Calculated properties

With r2SCAN+rVV10, we obtain for the reaction [C5H7O2]* + WCl5 → Cl* + [C5H7O2]WCl4 at a full inhibitor layer of acetylacetone (enol) (bound by Hacac + NH2* → C5H7O2* + NH3; 3.4 per nm²), less one molecule per cell, on amorphous Si3N4 with 4.3 NH2 and 4.3 NH per nm² (1.16 nm² cell) (remark: not checked against measurements; its edge-sharing tetrahedra may be unusually reactive; one patch of a glass that a learned potential made; the slab has a lower form) a ΔE‡ relative to the separated reactants of 1.81 eV, an activation energy from the adsorbed state of 3.53 eV, a final-state energy with products adsorbed, relative to reactants at infinite separation of -0.31 eV and a ΔE<sub>rxn</sub> (separated reactants → separated products) of -1.02 eV.
With r2SCAN+rVV10, we obtain for the reaction RuCp2 → C10H9Ru* + H* (by C-H scission; RuCp2 = bis(cyclopentadienyl)ruthenium) on clean ruthenium (0001) surface (1.01 nm² supercell) (remark: this method missed its lab check on barriers; a higher saddle may lie on the way) a ΔE‡ relative to the separated reactants of -2.08 eV.
With rev-vdW-DF2//r2SCAN+rVV10, we obtain for the reaction Ru(tmm)(CO)3 → Ru(tmm)(CO)2* + CO (Ru(tmm)(CO)3 = tricarbonyl(trimethylenemethane)ruthenium) at a full inhibitor layer of acetylacetone (enol) (bound by Hacac + OH* → C5H7O2* + H2O; 3.6 per nm²) on amorphous Al<sub>2</sub>O<sub>3</sub> film surface with an areal OH density of 7.2/nm² (1.11 nm² supercell) (remark: not checked against measurements; a higher saddle may lie on the way; a surface atom is drawn up, over an unknown barrier; an unconfirmed saddle; one patch of a glass that a learned potential made; the slab has a lower form) a ΔE‡ relative to the separated reactants of 2.27 eV, an activation energy from the adsorbed state of 2.77 eV and an E<sub>TS</sub>(inhibited) − E<sub>TS</sub>(uninhibited), each at its best site of 1.40 eV.
Calculations on the reaction Mo(NMe2)4 → Mo(NMe2)3* + NMe2* (with further changes of bonds; Mo(NMe2)4 = tetrakis(dimethylamido)molybdenum) on hydroxylated m-ZrO<sub>2</sub>(-111) with 4.5 bridging OH/nm² (1.33 nm² supercell) with HSE06-D3(BJ)//r2SCAN+rVV10 (remark: r2SCAN+rVV10 missed its lab check on barriers; a lower path may exist; its electronic state is in doubt) yield a ΔE‡ relative to the separated reactants of -0.42 eV.
With r2SCAN+rVV10, we obtain for the reaction Mo(NtBu)2(NMe2)2 → Mo(NtBu)(NMe2)2* + NtBu* (Mo(NtBu)2(NMe2)2 = bis(tert-butylimido)bis(dimethylamido)molybdenum) at a full inhibitor layer of acetylacetone (enol) (bound by Hacac → C5H7O2* + ½ H2; 2.7 per nm²) on clean tungsten (110) surface (1.48 nm² supercell) (remark: not checked against measurements; from a constrained structure, not a true saddle) a ΔE‡ relative to the separated reactants of 7.71 eV, an activation energy from the adsorbed state of 8.61 eV and an E<sub>TS</sub>(inhibited) − E<sub>TS</sub>(uninhibited), each at its best site of 12.89 eV.
With HSE06-D3(BJ)//r2SCAN+rVV10, we obtain for the etch step (*Si)GeBr3 + Br(g) → *Si• + GeBr4(g) (Br• breaking the last Ge-Si back bond, from the Ge side) on Si(111) with a full layer of H, one on each top Si atom (1.15 nm² surface cell) (remark: this method missed its lab check on barriers; a barrierless path may exist; semilocal DFT tends to lower or remove radicals' barriers; the saddle covers only a later part of the step; without the halogen atom's spin-orbit coupling) a saddle-point energy relative to the separated reactants of 0.09 eV.
Calculations on the reaction Ru(tmm)(CO)3 → Ru(tmm)(CO)2* + CO* (Ru(tmm)(CO)3 = tricarbonyl(trimethylenemethane)ruthenium) at a full inhibitor layer of butylphosphonic acid (bound by BuPO3H2 → PC4H10O3* + ½ H2; 5.4 per nm²) on clean copper (111) surface (1.48 nm² supercell) with rev-vdW-DF2//r2SCAN+rVV10 (remark: not checked against measurements; a higher saddle may lie on the way; a surface atom is drawn up, over an unknown barrier; an unconfirmed saddle; the inhibitors move aside, over an unknown barrier) yield a ΔE‡ relative to the separated reactants of 2.86 eV, an activation energy from the adsorbed state of 3.17 eV and an E<sub>TS</sub>(inhibited) − E<sub>TS</sub>(uninhibited), each at its best site of 2.93 eV.
With rev-vdW-DF2//r2SCAN+rVV10, we obtain for the reaction MoOCl4 → MoOCl3* + Cl* at a full inhibitor layer of butanal (bound by butanal → C4H7O* + ½ H2; 5.9 per nm²), less one molecule per cell, on clean molybdenum (110) surface (1.54 nm² supercell) (remark: not checked against measurements; from a constrained structure, not a true saddle; the top may be a constrained point on the way into the layer) a ΔE‡ relative to the separated reactants of -0.78 eV.
With optB88-vdW//r2SCAN+rVV10, we obtain for the reaction O-[C5H13O2Si]* + MoF6 → O-MoF5* + [C5H13O2Si]F at a full inhibitor layer of trimethoxy(propyl)silane (bound by Si(nPr)(OMe)3 + H* → SiC5H13O2* + CH4O; 2.8 per nm²), less one molecule per cell, on amorphous SiO<sub>2</sub> film surface with an areal OH density of 4.1/nm² (1.45 nm² supercell) (remark: not checked against measurements; from a constrained structure, not a true saddle; one patch of a glass that a learned potential made; the slab has a lower form) a ΔE‡ relative to the separated reactants of 1.19 eV and an activation energy from the adsorbed state of 1.89 eV.
With rev-vdW-DF2 on r2SCAN+rVV10 geometries, we obtain for the reaction Si-Si + NH3 → Si-NH2 + H-Si of one molecule with one Si-Si bond in a-Si:H (10% H, H<sub>12</sub>Si<sub>108</sub> cell) (one typical site, d(Si–Si) = 2.33 Å, attacked Si bound to 4 Si, leaving Si to 4 Si, ∠(attacked–leaving–neighbor) = 98°, 99°, 102°) (remark: barely checked against measurements; a learned potential made the glass; other bonds change too; some cells of the glass have a lower form; probably about 0.2 eV too low, to judge by coupled cluster on molecules) a transition-state energy relative to the gas-phase molecule and pristine glass of 4.42 eV.
With r2SCAN on r2SCAN+rVV10 geometries, we obtain for the reaction Si-N + NH3 → Si-NH2 + H-N of one molecule with one Si-N bond in a-SiCN:H with 39 at.% H (modeled as Si<sub>36</sub>N<sub>22</sub>C<sub>28</sub>H<sub>54</sub>) (one representative bond, length 1.72 Å, reacting Si center with 2 N and 2 C neighbors, departing N with 3 Si at 113° and 121° relative to the bond) (remark: barely checked against measurements; the glass is a bond-switching model; probably about 0.2 eV too low, to judge by coupled cluster on molecules; the attacked bond doesn't fully break; a higher saddle may lie on the way) a transition-state energy relative to the gas-phase molecule and pristine glass of 2.40 eV and an activation barrier ΔE‡ referenced to the molecule's most stable precursor state at the bond of 2.63 eV.
With HSE06-D3(BJ)//r2SCAN+rVV10, we obtain for the reaction O-[C4H12NSi]* + Ru(EtCp)2 → O-Ru(EtCp)* + [C4H12NSi]EtCp (Ru(EtCp)2 = bis(ethylcyclopentadienyl)ruthenium) at a full inhibitor layer of bis(dimethylamino)dimethylsilane (bound by SiMe2(NMe2)2 + H* → SiC4H12N* + C2H7N; 1.4 per nm²), less one molecule per cell, on Cu native-oxide surrogate, Cu<sub>2</sub>O(100) with 5.6 bridging OH per square nanometer (1.43 nm² supercell) (remark: not checked against measurements; from a constrained structure, not a true saddle) a ΔE‡ relative to the separated reactants of 3.79 eV and an activation energy from the adsorbed state of 5.23 eV.
With PBE0-D3(BJ) on r2SCAN+rVV10 geometries, we obtain for the reaction Ti-O + H2O → Ti-OH + H-O of one molecule with one Ti-O bond in SrTiO<sub>3</sub> in the amorphous state (at one 1.76 Å bond of the attacked TiO5 unit, selected for low transition-state energy, the leaving O bound to 1 Ti and 2 Sr at 96° and 141° from the bond) (remark: barely checked against measurements; a learned potential made the glass; other bonds change too; probably about 0.2 eV too low, to judge by coupled cluster on molecules; the search is unsure in glasses with a metal; the attacked bond doesn't fully break) a transition-state energy relative to the gas-phase molecule and pristine glass of -0.41 eV.
With r2SCAN+rVV10, we obtain for the reaction Si-O + HBr → Si-Br + H-O of one molecule with one Si-O bond in porous organosilicate glass (SiCOH) with two methyl groups to three Si (modelled as Si27C18O45H54) (lowest found in a search over such bonds) (remark: barely checked against measurements; the glass is a bond-switching model; probably about 0.2 eV too low, to judge by coupled cluster on molecules) a transition-state energy relative to the gas-phase molecule and pristine glass of 0.74 eV.
With rev-vdW-DF2//r2SCAN+rVV10, we obtain for the reaction O-[C4H12NSi]* + HfCl4 → O-HfCl3* + [C4H12NSi]Cl* at a full inhibitor layer of bis(dimethylamino)dimethylsilane (bound by SiMe2(NMe2)2 + H* → SiC4H12N* + C2H7N; 2.0 per nm²), less one molecule per cell, on amorphous TiO<sub>2</sub> film surface with an areal OH density of 4.1/nm² (1.46 nm² supercell) (remark: not checked against measurements; a higher saddle may lie on the way; one patch of a glass that a learned potential made) a ΔE‡ relative to the separated reactants of -0.03 eV and an activation energy from the adsorbed state of 1.49 eV.
Calculations on the reaction Si-C + H2 → Si-H + H-C of one molecule with one Si-C bond in carbon-bridged OSG (SiCOH) with bridging CH<sub>2</sub>:O = 1:3 (model Si<sub>32</sub>C<sub>16</sub>O<sub>48</sub>H<sub>32</sub>) (at one 1.87 Å Si–C linkage selected for a low-energy final state, target Si bonded to 2 O and 2 C, leaving C to 2 H and 2 Si, with Si–C–X angles of 107°, 111° and 116°) with r2SCAN+rVV10 (remark: barely checked against measurements; the glass is a bond-switching model; other bonds change too; probably about 0.2 eV too low, to judge by coupled cluster on molecules) yield a transition-state energy relative to the gas-phase molecule and pristine glass of 2.75 eV and an activation barrier ΔE‡ referenced to the molecule's most stable precursor state at the bond of 2.87 eV.
Calculations on the reaction Si-O + HF → Si-F + H-O of one molecule with one Si-O bond in Si<sub>2</sub>N<sub>2</sub>O in the amorphous state (one representative site, d(Si–O) = 1.64 Å, ∠Si–O–Si = 122°, attacked Si bound to 1 O + 3 N, leaving O to 2 Si) with r2SCAN on r2SCAN+rVV10 geometries (remark: barely checked against measurements; a learned potential made the glass; other bonds change too; probably about 0.2 eV too low, to judge by coupled cluster on molecules; the highest of 2 saddles; the attacked bond doesn't fully break; a higher saddle may lie on the way) yield a transition-state energy relative to the gas-phase molecule and pristine glass of 1.73 eV and an activation barrier ΔE‡ referenced to the molecule's most stable precursor state at the bond of 1.60 eV.
With ωB97M-V//r2SCAN+rVV10, we obtain for the reaction O-H* + Ru(tmm)(CO)3 → O-Ru(CO)3(tmm·H)* (Ru(tmm)(CO)3 = tricarbonyl(trimethylenemethane)ruthenium) at a full inhibitor layer of aniline (bound by aniline + OH* → C6H6N* + H2O; 4.2 per nm²) on amorphous HfO<sub>2</sub> film surface with an areal OH density of 6.7/nm² (1.19 nm² supercell) (remark: not checked against measurements; from a constrained structure, not a true saddle; one patch of a glass that a learned potential made) a ΔE‡ relative to the separated reactants of 4.25 eV, an activation energy from the adsorbed state of 4.78 eV and an E<sub>TS</sub>(inhibited) − E<sub>TS</sub>(uninhibited), each at its best site of 3.69 eV.
With rev-vdW-DF2 on r2SCAN+rVV10 geometries, we obtain for the reaction Si-O + NH3 → Si-NH2 + H-O of one molecule with one Si-O bond in MgSiO<sub>3</sub> in the amorphous state (lowest located in a site search for this bond type) (remark: barely checked against measurements; a learned potential made the glass; probably about 0.2 eV too low, to judge by coupled cluster on molecules; the search is unsure in glasses with a metal; the attacked bond doesn't fully break; a higher saddle may lie on the way) a transition-state energy relative to the gas-phase molecule and pristine glass of 0.42 eV.